DFT results

Formula & Symmetry & Functional & Result \\
\hline
NiFe$_2$Mn & I4/mmm & DFT (r2SCAN) & ⟨V$_{Bader}$⟩(Mn) 11.0 Å³; ⟨V$_{Bader}$⟩(Fe) 11.7 Å³; ⟨V$_{Bader}$⟩(Ni) 12.6 Å³ \\
Zn$_2$RhGe & P6$_3$/mmc & DFT (r2SCAN) & ⟨V$_{Bader}$⟩(Rh) 18.1 Å³; ⟨V$_{Bader}$⟩(Zn) 13.2 Å³; ⟨V$_{Bader}$⟩(Ge) 16.1 Å³ \\
Co$_2$MgGe$_2$ & I4/mmm & DFT (r2SCAN) & ⟨V$_{Bader}$⟩(Mg) 6.3 Å³; ⟨V$_{Bader}$⟩(Co) 14.0 Å³; ⟨V$_{Bader}$⟩(Ge) 19.6 Å³ \\
GaY$_6$Sb$_2$ & P$\bar{6}$2m & r2SCAN+rVV10 & ⟨V$_{Bader}$⟩(Y) 20.8 Å³; ⟨V$_{Bader}$⟩(Ga) 37.6 Å³; ⟨V$_{Bader}$⟩(Sb) 43.3 Å³ \\
hibonite (calcium hexaluminate) & - & DFT (r2SCAN) & ⟨V$_{Bader}$⟩(Ca) 12.4 Å³; ⟨V$_{Bader}$⟩(Al) 3.2 Å³; ⟨V$_{Bader}$⟩(O) 12.7 Å³ \\
BiPt$_4$Sr & F$\bar{4}$3m & DFT (r2SCAN) & ⟨V$_{Bader}$⟩(Sr) 15.7 Å³; ⟨V$_{Bader}$⟩(Pt) 19.7 Å³; ⟨V$_{Bader}$⟩(Bi) 22.2 Å³ \\
V$_3$Ta$_2$Si & P6$_3$/mmc & DFT (r2SCAN) & ⟨V$_{Bader}$⟩(Ta) 16.9 Å³; ⟨V$_{Bader}$⟩(V) 12.1 Å³; ⟨V$_{Bader}$⟩(Si) 17.3 Å³ \\
Ti5Fe4In & P4/mmm & DFT (r2SCAN) & ⟨V$_{Bader}$⟩(Ti) 10.8 Å³; ⟨V$_{Bader}$⟩(Fe) 17.2 Å³; ⟨V$_{Bader}$⟩(In) 24.3 Å³ \\
PtRuTa$_2$ & C2/m & DFT (r2SCAN) & ⟨V$_{Bader}$⟩(Ta) 13.4 Å³; ⟨V$_{Bader}$⟩(Ru) 17.6 Å³; ⟨V$_{Bader}$⟩(Pt) 19.8 Å³ \\
AcCaTlCl$_6$ & P$\bar{3}$1c & r2SCAN+rVV10 & ⟨V$_{Bader}$⟩(Tl) 33.2 Å³; ⟨V$_{Bader}$⟩(Ca) 13.1 Å³; ⟨V$_{Bader}$⟩(Ac) 25.0 Å³; ⟨V$_{Bader}$⟩(Cl) 36.9 Å³ \\
AgBa$_2$O$_2$Br & R$\bar{3}$m & r2SCAN+rVV10 & ⟨V$_{Bader}$⟩(Ag) 32.0 Å³; ⟨V$_{Bader}$⟩(Ba) 27.1 Å³; ⟨V$_{Bader}$⟩(O) 17.3 Å³; ⟨V$_{Bader}$⟩(Br) 38.9 Å³ \\
Sn$_3$MgTe$_4$ & P4/mmm & r2SCAN+rVV10 & ⟨V$_{Bader}$⟩(Mg) 7.7 Å³; ⟨V$_{Bader}$⟩(Sn) 25.2 Å³; ⟨V$_{Bader}$⟩(Te) 40.2 Å³ \\
Al$_2$Sr$_3$Ge$_2$ & Immm & DFT (r2SCAN) & ⟨V$_{Bader}$⟩(Sr) 21.9 Å³; ⟨V$_{Bader}$⟩(Al) 21.9 Å³; ⟨V$_{Bader}$⟩(Ge) 44.5 Å³ \\
PdSrSi & P2$_1$3 & DFT (r2SCAN) & ⟨V$_{Bader}$⟩(Sr) 20.0 Å³; ⟨V$_{Bader}$⟩(Pd) 27.8 Å³; ⟨V$_{Bader}$⟩(Si) 21.7 Å³ \\
HfMnGe & P-62m & DFT (r2SCAN) & ⟨V$_{Bader}$⟩(Hf) 14.9 Å³; ⟨V$_{Bader}$⟩(Mn) 13.9 Å³; ⟨V$_{Bader}$⟩(Ge) 20.9 Å³ \\
CeCd2MnO6 & P21/c & r2SCAN+U & ⟨V$_{Bader}$⟩(Ce) 15.0 Å³; ⟨V$_{Bader}$⟩(Cd) 14.2 Å³; ⟨V$_{Bader}$⟩(Mn) 6.7 Å³; ⟨V$_{Bader}$⟩(O) 12.0 Å³ \\
CsTlTcF6 & P42nm & DFT (r2SCAN) & ⟨V$_{Bader}$⟩(Cs) 36.6 Å³; ⟨V$_{Bader}$⟩(Tl) 33.5 Å³; ⟨V$_{Bader}$⟩(Tc) 10.6 Å³; ⟨V$_{Bader}$⟩(F) 17.1 Å³ \\
Rb2TlInO4 & P2/m & DFT (r2SCAN) & ⟨V$_{Bader}$⟩(Rb) 21.8 Å³; ⟨V$_{Bader}$⟩(Tl) 16.4 Å³; ⟨V$_{Bader}$⟩(In) 12.6 Å³; ⟨V$_{Bader}$⟩(O) 14.2 Å³ \\
antimony arsenide (SbAs) & C2/m & r2SCAN+rVV10 & ⟨V$_{Bader}$⟩(Sb) 28.9 Å³; ⟨V$_{Bader}$⟩(As) 25.8 Å³ \\
Cu$_{10}$HfSr & Pmmm & DFT (r2SCAN) & ⟨V$_{Bader}$⟩(Sr) 17.4 Å³; ⟨V$_{Bader}$⟩(Hf) 15.2 Å³; ⟨V$_{Bader}$⟩(Cu) 14.2 Å³ \\
RuRhP & F-43m & DFT (r2SCAN) & ⟨V$_{Bader}$⟩(Ru) 14.9 Å³; ⟨V$_{Bader}$⟩(Rh) 15.2 Å³; ⟨V$_{Bader}$⟩(P) 11.8 Å³ \\
ZnMgBiO$_4$ & Imma & DFT (r2SCAN) & ⟨V$_{Bader}$⟩(Bi) 14.7 Å³; ⟨V$_{Bader}$⟩(Mg) 4.7 Å³; ⟨V$_{Bader}$⟩(Zn) 11.8 Å³; ⟨V$_{Bader}$⟩(O) 14.4 Å³ \\
Ga$_3$RuTi$_2$ & P6$_3$/mmc & DFT (r2SCAN) & ⟨V$_{Bader}$⟩(Ti) 12.0 Å³; ⟨V$_{Bader}$⟩(Ru) 20.5 Å³; ⟨V$_{Bader}$⟩(Ga) 15.3 Å³ \\
Y2HfNi9 & R-3m & DFT (r2SCAN) & ⟨V$_{Bader}$⟩(Y) 14.0 Å³; ⟨V$_{Bader}$⟩(Hf) 14.5 Å³; ⟨V$_{Bader}$⟩(Ni) 13.5 Å³ \\
In$_{12}$RhLa$_4$ & Im$\bar{3}$m & DFT (r2SCAN) & ⟨V$_{Bader}$⟩(La) 24.1 Å³; ⟨V$_{Bader}$⟩(Rh) 22.8 Å³; ⟨V$_{Bader}$⟩(In) 26.6 Å³ \\
PtN$_2$Se$_2$ & C2/m & r2SCAN+rVV10 & ⟨V$_{Bader}$⟩(Pt) 17.6 Å³; ⟨V$_{Bader}$⟩(N) 18.6 Å³; ⟨V$_{Bader}$⟩(Se) 27.2 Å³ \\
FrLaSe$_2$O$_6$ & C2/c & DFT (r2SCAN) & ⟨V$_{Bader}$⟩(Fr) 38.5 Å³; ⟨V$_{Bader}$⟩(La) 18.7 Å³; ⟨V$_{Bader}$⟩(Se) 16.2 Å³; ⟨V$_{Bader}$⟩(O) 16.8 Å³ \\
AgLa$_3$SiTe$_7$ & P6$_3$ & r2SCAN+rVV10 & ⟨V$_{Bader}$⟩(Ag) 22.0 Å³; ⟨V$_{Bader}$⟩(La) 23.3 Å³; ⟨V$_{Bader}$⟩(Si) 15.2 Å³; ⟨V$_{Bader}$⟩(Te) 38.8 Å³ \\
Mn$_2$NaRb$_3$Br$_9$ & P$\bar{3}$m1 & r2SCAN+U+rVV10 & ⟨V$_{Bader}$⟩(Rb) 29.8 Å³; ⟨V$_{Bader}$⟩(Na) 8.5 Å³; ⟨V$_{Bader}$⟩(Mn) 11.3 Å³; ⟨V$_{Bader}$⟩(Br) 37.4 Å³ \\
potassium cuprate(III) (KCuO$_2$) & Cmcm & DFT (r2SCAN) & ⟨V$_{Bader}$⟩(K) 20.3 Å³; ⟨V$_{Bader}$⟩(Cu) 13.5 Å³; ⟨V$_{Bader}$⟩(O) 16.7 Å³ \\
BiZn$_2$O$_6$P & Pnma & DFT (r2SCAN) & ⟨V$_{Bader}$⟩(Bi) 19.6 Å³; ⟨V$_{Bader}$⟩(Zn) 9.7 Å³; ⟨V$_{Bader}$⟩(P) 2.8 Å³; ⟨V$_{Bader}$⟩(O) 13.5 Å³ \\
CH$_3$CsN$_2$O & P2$_1$2$_1$2$_1$ & r2SCAN+rVV10 & ⟨V$_{Bader}$⟩(Cs) 36.1 Å³; ⟨V$_{Bader}$⟩(C) 4.3 Å³; ⟨V$_{Bader}$⟩(O) 17.0 Å³; ⟨V$_{Bader}$⟩(N) 16.8 Å³; ⟨V$_{Bader}$⟩(H) 2.9 Å³ \\